Calculated properties

At the Boltzmann equation in r2SCAN level, SrZrP₂ [R3̄m, No. 166] (remark: without scattering by electrons; metallic, and in good metals electrons carry most of the heat; the lattice part leaves out scattering by electrons, so may be too high) shows a ratio of the best direction's lattice thermal conductivity to the worst's at 300 K by the Boltzmann equation in r2SCAN of 1.02, a lattice thermal conductivity in its worst direction at 300 K by the Boltzmann equation in r2SCAN of 9.08 W/(m K), a mean lattice thermal conductivity at 300 K by the Boltzmann equation in r2SCAN of 9.21 W/(m K) and a mean lattice thermal conductivity in r2SCAN at 300 K in grains of 20 nm of 3.79 W/(m K).
At the Boltzmann equation in r2SCAN level, CuGaCr₄Te₈ [F4̄3m, No. 216] (remark: without scattering by electrons or spins; metallic, and in good metals electrons carry most of the heat; the lattice part leaves out scattering by electrons, so may be too high) shows a ratio of the best direction's lattice thermal conductivity to the worst's at 300 K by the Boltzmann equation in r2SCAN of 1.00, a lattice thermal conductivity in its worst direction at 300 K by the Boltzmann equation in r2SCAN of 8.22 W/(m K) and a mean lattice thermal conductivity in r2SCAN at 300 K of 8.2 W/(m K).
According to Boltzmann equation in r2SCAN, Cd₄MnTe₅ [I4̄, No. 82] (remark: without scattering by spins) has a ratio of the best direction's lattice thermal conductivity to the worst's at 300 K by the Boltzmann equation in r2SCAN of 1.06, a lattice thermal conductivity in its worst direction at 300 K by the Boltzmann equation in r2SCAN of 4.73 W/(m K) and a mean lattice thermal conductivity at 300 K by the Boltzmann equation in r2SCAN of 4.94 W/(m K).
According to Boltzmann equation in r2SCAN, Mg₂In₃CrS₈ [R3̄m, No. 166] (remark: without scattering by spins) has a ratio of the best direction's lattice thermal conductivity to the worst's at 300 K by the Boltzmann equation in r2SCAN of 1.02, a lattice thermal conductivity in its worst direction at 300 K by the Boltzmann equation in r2SCAN of 7.24 W/(m K) and a mean lattice thermal conductivity in r2SCAN at 300 K of 7.3 W/(m K).
According to Boltzmann equation in r2SCAN+rVV10, Cu₃GaTe₄ [Pmn2₁, No. 31] (remark: without scattering by electrons; metallic, and in good metals electrons carry most of the heat; the lattice part leaves out scattering by electrons, so may be too high) has a ratio of the best direction's lattice thermal conductivity to the worst's at 300 K by the Boltzmann equation in r2SCAN of 1.42, a lattice thermal conductivity in its worst direction at 300 K by the Boltzmann equation in r2SCAN of 8.30 W/(m K), a mean lattice thermal conductivity at 300 K by the Boltzmann equation in r2SCAN of 9.59 W/(m K) and a mean lattice thermal conductivity in r2SCAN with dispersion forces at 300 K in grains of 20 nm of 2.24 W/(m K).
At the Boltzmann equation in r2SCAN level, Bi6CoO12 [P-1] (remark: without scattering by spins) shows a ratio of the best direction's lattice thermal conductivity to the worst's at 300 K by the Boltzmann equation in r2SCAN of 1.39, a lattice thermal conductivity in its worst direction at 300 K by the Boltzmann equation in r2SCAN of 0.82 W/(m K) and a mean lattice thermal conductivity in r2SCAN at 300 K of 0.96 W/(m K).
At the Boltzmann equation in r2SCAN+rVV10 level, Mo3Se3I [R-3] (remark: without scattering by electrons; metallic, and in good metals electrons carry most of the heat; the lattice part leaves out scattering by electrons, so may be too high) shows a ratio of the best direction's lattice thermal conductivity to the worst's at 300 K by the Boltzmann equation in r2SCAN of 1.05, a lattice thermal conductivity in its worst direction at 300 K by the Boltzmann equation in r2SCAN of 4.05 W/(m K) and a mean lattice thermal conductivity in r2SCAN with dispersion forces at 300 K of 4.11 W/(m K).
At the Boltzmann equation in r2SCAN level, La₂InTe [Cmcm, No. 63] (remark: without scattering by electrons; metallic, and in good metals electrons carry most of the heat; the lattice part leaves out scattering by electrons, so may be too high) shows a ratio of the best direction's lattice thermal conductivity to the worst's at 300 K by the Boltzmann equation in r2SCAN of 2.93, a lattice thermal conductivity in r2SCAN at 300 K in the worst direction of 2.86 W/(m K) and a mean lattice thermal conductivity at 300 K by the Boltzmann equation in r2SCAN of 6.48 W/(m K).